DFT results

When C20H14P2O2 (space group P-1, triclinic) is calculated with rVV10, the volume is 10.2 Å³ per atom.

We ran r2SCAN on Ag2MnSe4Si (space group I-4, tetragonal) and found that its volume is 24.8 Å³ per atom.